DFT results

RuCp2 adsorbate on the bare Ti(0001) surface (not dissociated, surface concentration 0.84E14 cm-2) was studied in r2SCAN+rVV10 (remark: partly dissociated, with a bond stretched by over 18%; may include a change of the slab's magnetic state; the slab's magnetism is unchecked; the slab's magnetism is probably much exaggerated), where its ΔΦ_ads equals -0.72 eV and its absolute Hirshfeld spin moment of the adsorbate equals 0.32 μB.